- trigonal ordered Rb2Ba0.5Sr0.5Ag (P3m1, trigonal): a learned potential, harmonic, on a structure that the potential relaxed and DFT didn't lowest optical phonon at Γ (negative if imaginary) by a learned potential 9 cm⁻¹, highest phonon at Γ without the LO shift by a learned potential 144 cm⁻¹, lowest phonon among the waves that double the cell (negative if imaginary) by a learned potential 4 cm⁻¹, most imaginary phonon (negative, or 0 if there is none) by a learned potential 0 cm⁻¹, top of the phonon spectrum by a learned potential 153 cm⁻¹, mean phonon frequency by a learned potential 60 cm⁻¹
- monoclinic RbNaSiO3 (Pc, monoclinic): a learned potential, harmonic, on a structure that the potential relaxed and DFT didn't lowest optical phonon at Γ (negative if imaginary) by a learned potential 40 cm⁻¹, highest phonon at Γ without the LO shift by a learned potential 1109 cm⁻¹, lowest phonon among the waves that double the cell (negative if imaginary) by a learned potential 28 cm⁻¹, most imaginary phonon (negative, or 0 if there is none) by a learned potential 0 cm⁻¹, top of the phonon spectrum by a learned potential 1114 cm⁻¹, mean phonon frequency by a learned potential 381 cm⁻¹